First-principles data

formula, symmetry, case, theory, remark, result
delta′-Ti2N, I41/amd, "(110) surface, 5.9 Å film", GGA-PBE, -, mean distance to the nearest neighbour 1.988 Å; distance between the film's outermost nuclei 4.337 Å; shortest distance between two atoms 1.920 Å
In3Al2As5, "Imm2, No. 44", "(100) face, 8.4-Å-thick slab", LDA, doubtful: it includes the strain energy of another functional's geometry, surface energy 0.72 J/m²
LaRhGe3, I4mm, "(100) surface, 6.6 Å film", r²SCAN+rVV10, -, density of states within about 0.2 eV of the Fermi level 0.338 states/eV per atom
CuInAl, Fmmm, "(110) surface, 6.6 Å film", GGA-PBEsol, -, work function 4.26 eV
TaNSe, P21/c, -, r²SCAN+rVV10, -, density of states within about 0.4 eV of the Fermi level 0.110 states/eV per atom
NbW2, "I4/mmm, No. 139", "(100) face, 8.0-Å-thick slab", GGA-PBEsol, -, theoretical band gap 0.00 eV
TiPdGe, P-62m, "(10-10) surface, 18.9 Å film", PET-OMAD-S (machine-learned potential), -, surface energy 1.72 J/m²
Sb2InP3, "P-6m2, No. 187", -, GGA-PBE, -, energy of formation 0.19 eV per atom